Computed values

RPBE gives Ta diffusion along the coincidence interface of Mo(001) with TiN(001) (near-coincidence 8:9 cell, rotated through 45°, TiN layer under -0.7% and -0.7% in-plane strain) (remark: the same calculation in r2SCAN missed its lab check; an idealized interface; may depend on the cell's width) a change in diffusion activation energy from bulk to boundary (direction of lowest activation energy) of -1.45 eV and an E_a,gb(min) − E_a,bulk + ΔE_seg of -1.80 eV.

RPBE predicts that Ru diffusion along the Σ9 (221)[1-10] symmetric tilt grain boundary in fcc Ir (remark: the same calculation in r2SCAN missed its lab check; not relaxed in its magnetic state) has a change in diffusion activation energy from bulk to boundary (direction of lowest activation energy) of -1.51 eV and an E_a,gb(min) − E_a,bulk + ΔE_seg of -1.55 eV.

r²SCAN predicts that Cl diffusion along the Σ13 (320)[001] symmetric tilt grain boundary in fcc Cu (remark: this method missed its lab check; may depend on the cell's width) has a change in diffusion activation energy from bulk to boundary (direction of lowest activation energy) of -0.31 eV and an E_a,gb(min) − E_a,bulk + ΔE_seg of -1.59 eV.